Computed values

Within DFT-HSE06, a film, in (10-10) orientation, of Sr₂NiCu (about 7 Å thick (on the ordered crystal's own axes), with Ag for the outermost Cu) is found to have a workfunction of 2.8 eV.